DFT results

According to HSE, a neighbouring pair of Cl_S substitutions in the same S sublayer of a free-standing 2H-MoS2 monolayer (remark: such sites, shapes and spins missed their lab check) has a M_tot (spin only, q = +2) of 0.0 μ_B, a M_tot (spin only, q = +1) of 1 μ_B and a M_tot (spin only, q = 0) of 2 μ_B.